Crystal & Symmetry & Case & Functional & Mean nearest-neighbor separation [Å] & Film thickness t from the outermost nuclear positions [Å] & Separation of the closest pair of atoms [Å] \\
\hline
(010) TiPdSi2 surface & P2_1/m, #11 & 7.0 Å film & GGA-PBEsol & 2.417 & 5.656 & 2.320 \\